Relaxed structures from a DFT study of interstitial He at the 90° Shockley partial in Ge (Fd-3m)

They can include metastable forms and reference structures, such as a clean host or a free molecule. Learned potentials proposed many of the starting structures, and made any amorphous part.

The defect in the dipole's cell (Ge576He), relaxed in r2SCAN:
577
Lattice="19.6666 -19.7399 -0.006 21.9507 19.7399 -0.0039 0 0 16.0607" pbc="T T T"
Ge 17.18 -13.563 0.035
Ge 24.111 -13.546 0.038
Ge 19.492 -12.736 0.031
Ge 26.379 -12.669 0.031
Ge 12.452 -10.283 0.026
Ge 10.13 -6.04 0.046
Ge 37.479 0.409 0.033
Ge 32.035 3.591 0.021
Ge 32.055 6.093 0.016
Ge 34.397 6.952 0.025
Ge 27.409 9.461 -0.001
Ge 29.747 10.297 0.029
Ge 15.852 12.683 0.044
Ge 22.717 12.738 0.027
Ge 18.134 13.514 0.006
Ge 25.026 13.566 0.04
Ge 18.055 15.949 0.026
Ge 21.936 -16.851 0.085
Ge 17.28 -16.023 0.073
Ge 7.797 -6.94 0.051
Ge 10.119 -3.517 0.069
Ge 33.336 -2.979 0.134
Ge 5.279 -2.868 0.105
Ge 39.77 -0.427 0.087
Ge 36.932 2.84 0.068
Ge 9.034 3.03 0.115
Ge 4.54 3.737 0.095
Ge 24.926 16.027 0.077
Ge 20.308 16.842 0.062
Ge 2.59 0.425 0.173
Ge 4.941 -0.407 0.254
Ge 9.483 0.652 0.543
Ge 33.926 -0.646 0.703
Ge 11.859 0.668 1.491
Ge 36.215 -0.601 1.823
Ge 30.198 -0.45 1.838
Ge 16.446 -0.416 1.767
Ge 23.392 -0.412 1.842
Ge 18.806 0.41 1.835
Ge 25.752 0.419 1.802
Ge 29.775 -10.223 1.945
Ge 32.088 -7.08 1.947
Ge 20.657 -6.175 1.948
Ge 27.548 -6.148 1.943
Ge 20.771 -3.71 1.909
Ge 27.629 -3.698 1.922
Ge 13.729 -3.63 1.898
Ge 16.132 -2.865 1.895
Ge 23.105 -2.865 1.908
Ge 19.095 2.861 1.896
Ge 26.06 2.87 1.914
Ge 12.303 3.049 1.864
Ge 28.455 3.649 1.928
Ge 21.427 3.703 1.912
Ge 14.616 3.755 1.881
Ge 14.675 6.195 1.924
Ge 21.54 6.164 1.949
Ge 16.979 6.99 1.949
Ge 10.117 7.103 1.939
Ge 12.428 10.243 1.947
Ge 20.66 -13.562 2.042
Ge 15.942 -12.801 2.031
Ge 22.955 -12.727 2.038
Ge 15.943 -10.31 2.002
Ge 22.922 -10.27 1.996
Ge 18.279 -9.479 1.992
Ge 11.283 -9.424 2.036
Ge 25.215 -9.42 1.988
Ge 18.324 -7.006 1.953
Ge 25.245 -6.971 1.955
Ge 11.302 -6.913 2.041
Ge 13.661 -6.116 1.956
Ge 36.609 -3.011 2.041
Ge 29.939 -2.913 1.957
Ge 35.565 3.538 2.048
Ge 28.532 6.132 1.97
Ge 35.55 6.06 2.031
Ge 7.847 6.258 2.049
Ge 30.89 6.93 2.038
Ge 23.869 6.995 1.962
Ge 17.004 9.433 1.992
Ge 30.911 9.437 2.038
Ge 23.906 9.46 1.997
Ge 19.296 10.272 1.996
Ge 26.234 10.282 2.011
Ge 19.262 12.725 2.034
Ge 26.213 12.754 2.044
Ge 21.554 13.559 2.041
Ge 18.477 -16.857 2.078
Ge 20.766 -16.018 2.084
Ge 34.373 -6.287 2.068
Ge 6.586 -6.143 2.065
Ge 34.337 -3.87 2.149
Ge 6.508 -3.668 2.101
Ge 8.826 -2.767 2.116
Ge 40.756 0.42 2.141
Ge 33.104 2.767 2.105
Ge 5.683 2.896 2.113
Ge 7.905 3.826 2.11
Ge 21.45 16.014 2.075
Ge 23.737 16.852 2.092
Ge 1.484 -0.423 2.179
Ge 6.048 0.444 2.287
Ge 32.473 0.358 2.356
Ge 8.428 -0.324 2.48
Ge 12.93 -0.312 3.573
Ge 19.924 -0.425 3.85
Ge 15.328 0.423 3.75
Ge 29.023 0.375 3.804
Ge 28.618 -7.038 3.949
Ge 30.931 -6.346 3.949
Ge 17.281 -3.703 3.909
Ge 24.202 -3.702 3.924
Ge 19.641 -2.88 3.913
Ge 26.512 -2.875 3.921
Ge 12.561 -2.762 3.897
Ge 26.713 -0.418 3.867
Ge 22.275 0.421 3.861
Ge 15.666 2.87 3.88
Ge 22.556 2.876 3.918
Ge 17.986 3.69 3.908
Ge 24.912 3.706 3.928
Ge 11.254 3.934 3.896
Ge 11.259 6.336 3.935
Ge 13.573 7.039 3.936
Ge 17.156 -13.585 4.04
Ge 19.473 -12.754 4.039
Ge 26.365 -12.694 4.045
Ge 12.447 -10.296 4.037
Ge 19.449 -10.29 4.004
Ge 26.332 -10.262 3.999
Ge 14.785 -9.459 4.005
Ge 21.763 -9.459 3.997
Ge 28.62 -9.453 3.955
Ge 14.821 -6.971 3.967
Ge 21.796 -6.998 3.961
Ge 17.175 -6.171 3.955
Ge 24.106 -6.158 3.957
Ge 30.888 -3.949 3.953
He 35.181 -1.658 4.03
Ge 37.088 0.368 4.016
Ge 29.552 2.804 3.977
Ge 36.87 2.839 4.046
Ge 18.09 6.148 3.951
Ge 25.022 6.172 3.966
Ge 34.386 6.932 4.045
Ge 20.401 6.985 3.962
Ge 27.373 6.98 3.983
Ge 20.436 9.444 3.999
Ge 13.576 9.459 3.959
Ge 27.409 9.462 4.015
Ge 15.874 10.245 4.01
Ge 22.745 10.277 4.01
Ge 29.748 10.295 4.047
Ge 22.715 12.739 4.046
Ge 21.93 -16.859 4.099
Ge 17.242 -16.05 4.062
Ge 24.099 -13.562 4.052
Ge 7.799 -6.943 4.066
Ge 10.131 -6.042 4.061
Ge 10.122 -3.518 4.083
Ge 33.089 -3.06 4.14
Ge 5.277 -2.87 4.121
Ge 39.519 -0.432 4.081
Ge 9.036 3.03 4.129
Ge 31.988 3.579 4.131
Ge 4.533 3.727 4.109
Ge 32.036 6.083 4.083
Ge 15.847 12.673 4.071
Ge 18.111 13.543 4.053
Ge 25.025 13.564 4.056
Ge 18.029 15.991 4.105
Ge 24.923 16.025 4.094
Ge 20.283 16.858 4.084
Ge 2.586 0.422 4.19
Ge 4.94 -0.41 4.272
Ge 32.535 -0.679 4.617
Ge 9.489 0.653 4.556
Ge 11.864 0.669 5.505
Ge 30.231 -0.679 5.615
Ge 16.448 -0.417 5.784
Ge 27.543 -3.776 5.939
Ge 20.767 -3.709 5.93
Ge 13.731 -3.631 5.912
Ge 29.837 -3.064 5.938
Ge 16.134 -2.867 5.911
Ge 23.096 -2.867 5.931
Ge 23.336 -0.411 5.897
Ge 18.808 0.407 5.854
Ge 25.662 0.436 5.884
Ge 19.095 2.858 5.913
Ge 12.303 3.05 5.878
Ge 21.427 3.701 5.93
Ge 14.616 3.755 5.896
Ge 14.675 6.195 5.939
Ge 15.981 -12.756 6.047
Ge 15.963 -10.281 6.017
Ge 22.904 -10.288 6.01
Ge 29.774 -10.224 5.96
Ge 18.293 -9.462 6.007
Ge 25.195 -9.448 6.003
Ge 32.085 -7.089 5.968
Ge 18.329 -6.996 5.969
Ge 25.212 -7.006 5.97
Ge 20.659 -6.171 5.965
Ge 27.509 -6.208 5.955
Ge 13.662 -6.118 5.971
Ge 26.031 2.882 5.951
Ge 28.42 3.676 5.978
Ge 21.54 6.162 5.965
Ge 28.518 6.151 6.004
Ge 16.979 6.986 5.966
Ge 23.869 6.993 5.979
Ge 10.118 7.102 5.956
Ge 17.003 9.429 6.011
Ge 23.907 9.458 6.013
Ge 12.431 10.237 5.969
Ge 19.294 10.269 6.012
Ge 26.235 10.282 6.027
Ge 18.446 -16.861 6.079
Ge 20.744 -16.031 6.089
Ge 13.656 -13.601 6.058
Ge 20.644 -13.573 6.053
Ge 22.94 -12.743 6.05
Ge 11.284 -9.428 6.05
Ge 11.304 -6.916 6.054
Ge 34.356 -6.244 6.063
Ge 6.589 -6.145 6.079
Ge 34.291 -3.807 6.122
Ge 6.511 -3.67 6.114
Ge 36.528 -2.895 6.112
Ge 8.829 -2.768 6.129
Ge 40.661 0.409 6.105
Ge 33.35 2.778 6.118
Ge 5.686 2.896 6.125
Ge 35.679 3.66 6.072
Ge 7.907 3.827 6.125
Ge 7.847 6.257 6.064
Ge 30.878 6.945 6.078
Ge 30.908 9.446 6.065
Ge 19.26 12.722 6.05
Ge 26.215 12.754 6.058
Ge 21.547 13.567 6.054
Ge 21.443 16.027 6.091
Ge 23.731 16.856 6.104
Ge 1.425 -0.424 6.158
Ge 36.142 -0.43 6.195
Ge 6.058 0.446 6.296
Ge 8.435 -0.324 6.492
Ge 33.741 0.331 6.463
Ge 12.932 -0.312 7.589
Ge 29.241 0.318 7.684
Ge 26.85 -0.421 7.821
Ge 15.329 0.424 7.767
Ge 30.942 -3.922 7.948
Ge 17.28 -3.703 7.928
Ge 24.205 -3.695 7.945
Ge 19.639 -2.88 7.935
Ge 26.517 -2.869 7.936
Ge 12.562 -2.762 7.911
Ge 19.906 -0.425 7.883
Ge 22.246 0.425 7.907
Ge 29.627 2.774 7.941
Ge 15.664 2.871 7.896
Ge 22.547 2.877 7.944
Ge 17.985 3.687 7.924
Ge 11.254 3.934 7.912
Ge 19.458 -10.278 8.021
Ge 26.336 -10.258 8.014
Ge 14.791 -9.453 8.022
Ge 21.769 -9.451 8.014
Ge 28.627 -9.447 7.972
Ge 14.823 -6.968 7.984
Ge 21.801 -6.992 7.979
Ge 28.628 -7.029 7.964
Ge 30.943 -6.323 7.967
Ge 17.177 -6.169 7.972
Ge 24.11 -6.154 7.974
Ge 24.9 3.714 7.961
Ge 18.091 6.144 7.967
Ge 25.017 6.179 7.99
Ge 11.259 6.335 7.951
Ge 13.575 7.036 7.953
Ge 20.401 6.983 7.976
Ge 27.365 6.991 8.01
Ge 20.437 9.441 8.012
Ge 13.577 9.455 7.978
Ge 27.407 9.47 8.037
Ge 15.868 10.262 8.017
Ge 22.745 10.279 8.022
Ge 21.924 -16.858 8.103
Ge 17.28 -16.021 8.09
Ge 17.177 -13.56 8.061
Ge 24.098 -13.561 8.064
Ge 19.489 -12.739 8.057
Ge 26.366 -12.692 8.059
Ge 12.451 -10.287 8.056
Ge 7.799 -6.938 8.085
Ge 10.133 -6.042 8.075
Ge 10.123 -3.519 8.098
Ge 5.281 -2.866 8.129
Ge 36.92 2.885 8.097
Ge 9.036 3.031 8.144
Ge 32.075 3.521 8.105
Ge 4.529 3.726 8.118
Ge 32.066 6.048 8.079
Ge 34.401 6.947 8.062
Ge 29.747 10.301 8.069
Ge 15.835 12.698 8.067
Ge 22.717 12.741 8.053
Ge 18.107 13.554 8.058
Ge 25.026 13.568 8.067
Ge 18.011 16.006 8.106
Ge 24.928 16.029 8.102
Ge 20.277 16.86 8.105
Ge 33.166 -3.016 8.152
Ge 39.615 -0.418 8.157
Ge 2.573 0.421 8.167
Ge 37.258 0.427 8.178
Ge 4.933 -0.408 8.262
Ge 32.723 -0.635 8.6
Ge 9.492 0.654 8.569
Ge 11.864 0.669 9.519
Ge 30.354 -0.648 9.594
Ge 16.441 -0.417 9.806
Ge 20.775 -3.703 9.949
Ge 27.594 -3.743 9.942
Ge 13.729 -3.63 9.93
Ge 29.908 -3.031 9.938
Ge 16.131 -2.866 9.929
Ge 23.4 -0.409 9.894
Ge 18.798 0.408 9.883
Ge 25.763 0.421 9.857
Ge 19.089 2.86 9.933
Ge 12.303 3.051 9.895
Ge 14.615 3.758 9.914
Ge 15.97 -10.271 10.035
Ge 22.918 -10.275 10.026
Ge 29.776 -10.223 9.978
Ge 18.3 -9.454 10.024
Ge 25.21 -9.433 10.019
Ge 32.09 -7.084 9.984
Ge 18.335 -6.989 9.986
Ge 25.232 -6.988 9.985
Ge 20.666 -6.165 9.983
Ge 27.533 -6.183 9.969
Ge 13.663 -6.116 9.987
Ge 23.107 -2.861 9.95
Ge 26.069 2.872 9.951
Ge 28.472 3.644 9.958
Ge 21.419 3.702 9.95
Ge 28.538 6.129 10.002
Ge 14.673 6.199 9.959
Ge 21.537 6.162 9.981
Ge 16.978 6.991 9.976
Ge 23.862 6.999 9.996
Ge 10.118 7.103 9.972
Ge 17.002 9.434 10.015
Ge 23.905 9.463 10.027
Ge 12.432 10.241 9.986
Ge 19.295 10.271 10.02
Ge 26.231 10.29 10.043
Ge 18.483 -16.846 10.102
Ge 20.771 -16.014 10.108
Ge 13.666 -13.582 10.079
Ge 20.662 -13.558 10.07
Ge 15.993 -12.744 10.066
Ge 22.955 -12.73 10.067
Ge 11.287 -9.423 10.067
Ge 11.304 -6.912 10.071
Ge 34.365 -6.245 10.079
Ge 6.586 -6.136 10.092
Ge 34.306 -3.81 10.145
Ge 6.511 -3.663 10.127
Ge 36.536 -2.896 10.113
Ge 8.83 -2.767 10.142
Ge 40.785 0.433 10.129
Ge 33.386 2.768 10.147
Ge 5.68 2.897 10.138
Ge 35.699 3.685 10.1
Ge 7.902 3.827 10.138
Ge 7.846 6.258 10.079
Ge 30.901 6.92 10.077
Ge 30.917 9.433 10.072
Ge 19.265 12.725 10.052
Ge 26.214 12.76 10.072
Ge 21.556 13.562 10.064
Ge 21.458 16.019 10.095
Ge 23.744 16.855 10.114
Ge 1.501 -0.419 10.177
Ge 36.182 -0.44 10.219
Ge 6.05 0.445 10.298
Ge 8.43 -0.323 10.499
Ge 33.806 0.329 10.544
Ge 12.923 -0.312 11.606
Ge 29.321 0.332 11.694
Ge 26.914 -0.413 11.833
Ge 15.319 0.423 11.784
Ge 17.283 -3.699 11.944
Ge 26.558 -2.857 11.946
Ge 12.558 -2.762 11.928
Ge 19.935 -0.423 11.892
Ge 22.293 0.422 11.908
Ge 15.662 2.869 11.912
Ge 17.98 3.693 11.94
Ge 11.252 3.936 11.927
Ge 19.468 -10.269 12.037
Ge 26.344 -10.249 12.031
Ge 14.795 -9.446 12.039
Ge 21.78 -9.442 12.03
Ge 28.635 -9.434 11.989
Ge 14.826 -6.962 12
Ge 21.814 -6.982 11.995
Ge 28.643 -7.014 11.981
Ge 30.958 -6.304 11.985
Ge 17.18 -6.164 11.988
Ge 24.127 -6.143 11.99
Ge 30.972 -3.9 11.97
Ge 24.235 -3.684 11.957
Ge 19.644 -2.876 11.95
Ge 29.655 2.786 11.956
Ge 22.56 2.878 11.95
Ge 24.916 3.707 11.958
Ge 18.087 6.15 11.98
Ge 25.022 6.173 11.995
Ge 11.258 6.339 11.969
Ge 13.572 7.047 11.973
Ge 20.399 6.983 11.989
Ge 27.372 6.981 12.007
Ge 20.439 9.439 12.02
Ge 13.576 9.471 12.001
Ge 27.409 9.464 12.043
Ge 15.876 10.256 12.028
Ge 22.746 10.279 12.037
Ge 21.935 -16.851 12.126
Ge 17.302 -16.008 12.108
Ge 24.105 -13.553 12.082
Ge 17.192 -13.549 12.077
Ge 19.502 -12.729 12.073
Ge 26.372 -12.683 12.076
Ge 12.455 -10.279 12.073
Ge 7.797 -6.936 12.094
Ge 10.13 -6.039 12.091
Ge 10.12 -3.516 12.114
Ge 5.283 -2.866 12.146
Ge 39.715 -0.416 12.137
Ge 37.399 0.439 12.112
Ge 36.951 2.887 12.104
Ge 32.104 3.522 12.125
Ge 4.537 3.733 12.138
Ge 32.079 6.052 12.097
Ge 34.41 6.958 12.082
Ge 29.746 10.303 12.07
Ge 15.855 12.686 12.074
Ge 22.72 12.739 12.068
Ge 18.124 13.548 12.063
Ge 25.028 13.567 12.083
Ge 18.042 15.999 12.098
Ge 24.931 16.027 12.117
Ge 20.305 16.855 12.106
Ge 33.205 -3.022 12.189
Ge 2.616 0.43 12.193
Ge 9.032 3.033 12.159
Ge 4.958 -0.405 12.286
Ge 9.478 0.654 12.585
Ge 32.81 -0.645 12.699
Ge 11.854 0.668 13.535
Ge 30.426 -0.616 13.634
Ge 16.444 -0.416 13.815
Ge 13.728 -3.63 13.945
Ge 16.131 -2.865 13.943
Ge 23.43 -0.406 13.909
Ge 18.804 0.41 13.883
Ge 25.806 0.421 13.874
Ge 19.094 2.862 13.943
Ge 12.3 3.048 13.909
Ge 14.613 3.754 13.926
Ge 15.975 -10.265 14.05
Ge 22.924 -10.269 14.044
Ge 29.781 -10.21 13.996
Ge 18.304 -9.449 14.039
Ge 25.217 -9.423 14.035
Ge 18.34 -6.985 14.001
Ge 25.246 -6.978 14.003
Ge 32.097 -7.045 14.016
Ge 20.672 -6.16 13.996
Ge 27.55 -6.167 13.987
Ge 13.662 -6.115 14.003
Ge 20.785 -3.699 13.96
Ge 27.622 -3.727 13.963
Ge 29.936 -2.988 13.955
Ge 23.122 -2.856 13.959
Ge 26.068 2.876 13.957
Ge 21.427 3.704 13.959
Ge 28.459 3.655 13.956
Ge 28.533 6.137 14.009
Ge 14.674 6.194 13.97
Ge 21.54 6.165 13.995
Ge 16.976 6.991 13.993
Ge 23.868 6.995 14.006
Ge 10.121 7.113 13.989
Ge 17.003 9.434 14.033
Ge 23.907 9.46 14.041
Ge 12.432 10.27 14.011
Ge 19.3 10.259 14.03
Ge 18.481 -16.848 14.126
Ge 20.771 -16.012 14.13
Ge 13.682 -13.577 14.092
Ge 20.664 -13.556 14.089
Ge 16.003 -12.736 14.081
Ge 22.958 -12.725 14.085
Ge 11.285 -9.42 14.081
Ge 11.302 -6.91 14.087
Ge 34.393 -6.265 14.088
Ge 6.587 -6.142 14.109
Ge 6.508 -3.668 14.145
Ge 36.584 -2.902 14.098
Ge 36.378 -0.425 14.114
Ge 40.823 0.435 14.138
Ge 35.727 3.689 14.115
Ge 7.85 6.265 14.096
Ge 30.886 6.949 14.07
Ge 30.911 9.451 14.076
Ge 26.234 10.282 14.055
Ge 19.275 12.705 14.057
Ge 26.214 12.755 14.088
Ge 21.56 13.559 14.079
Ge 21.464 16.014 14.11
Ge 23.749 16.855 14.129
Ge 34.367 -3.842 14.155
Ge 8.826 -2.767 14.161
Ge 1.527 -0.416 14.191
Ge 33.421 2.782 14.173
Ge 5.685 2.901 14.158
Ge 7.906 3.832 14.157
Ge 6.049 0.448 14.33
Ge 8.427 -0.324 14.524
Ge 34.08 0.374 14.503
Ge 12.925 -0.311 15.619
Ge 29.384 0.351 15.745
Ge 15.324 0.424 15.796
Ge 12.558 -2.761 15.943
Ge 19.925 -0.423 15.895
Ge 26.953 -0.417 15.86
Ge 22.277 0.424 15.903
Ge 15.665 2.871 15.925
Ge 11.253 3.933 15.942
Ge 26.36 -10.227 16.047
Ge 21.775 -9.445 16.045
Ge 28.654 -9.398 16.006
Ge 14.824 -6.966 16.015
Ge 21.812 -6.985 16.008
Ge 28.679 -6.963 16.001
Ge 17.177 -6.168 16.002
Ge 30.992 -6.187 16.014
Ge 24.125 -6.142 16.004
Ge 17.282 -3.701 15.956
Ge 24.235 -3.684 15.97
Ge 31.03 -3.738 16.017
Ge 19.642 -2.877 15.959
Ge 26.56 -2.855 15.962
Ge 29.627 2.815 15.957
Ge 22.56 2.878 15.962
Ge 17.984 3.692 15.953
Ge 24.917 3.706 15.97
Ge 18.09 6.15 15.995
Ge 25.023 6.173 16.01
Ge 11.259 6.335 15.982
Ge 13.574 7.038 15.982
Ge 20.401 6.987 16.007
Ge 27.374 6.978 16.025
Ge 20.437 9.445 16.043
Ge 13.58 9.457 16.007
Ge 15.875 10.253 16.049
Ge 19.462 -10.275 16.052
Ge 14.79 -9.452 16.053
Ge 22.746 10.277 16.053
